Calculated properties

Within MACE-MPA-0+D3(BJ) (machine-learned potential), cubic calcium oxide [No. 216] is found to have a formation enthalpy of -3.01 eV per atom. In experiments on CaO (cubic, Fm-3m), the formation enthalpy is -635.1 kJ/mol (298 K).
tetragonal Ga<sub>2</sub>SbS<sub>4</sub> [No. 87] (+1.6% biaxial strain in the (001) plane) was studied in mBEEF (remark: doubtful: a missing or small moment may come from starting with too little spin, or none), where its DOS near E<sub>F</sub> (about ±0.2 eV) equals 0.712 states/eV per atom.
K2LiGaF6 [Fm-3m] was studied in optPBE-vdW, where its atomic volume equals 13.1 A^3/atom.
Within optB88-vdW, orthorhombic InLuLaF<sub>7</sub> [No. 38] is found to have a hole effective mass m<sub>h</sub>* harmonically averaged over directions of 4.809 m_0.
Within DFT-r2SCAN, CuAlSn2O6 [R3] (at 4 GPa) is found to have a ΔV/V of -2.135 %.
tetragonal Al<sub>2</sub>CuW [No. 123] was studied in DFT-HSE06, where its DOS near E<sub>F</sub> (about ±0.2 eV) equals 0.455 states/eV per atom and its average electron speed at the Fermi level equals 5.749 10⁵ m/s.
Within PET-MAD-S 1.6 (machine-learned potential), cubic IrTaGe [No. 216] (-2% biaxial strain in the (110) plane) is found to have an E<sub>strain</sub> of 15.33 meV/atom and a half-trace of the in-plane stress tensor (compression negative) of -7.187 GPa.
Within DFT-PBEsol, tetragonal Ga<sub>2</sub>NSb [No. 115] is found to have a wavenumber of the lowest-lying optical phonon at the Brillouin zone centre (negative if imaginary) of 32.92 cm^-1.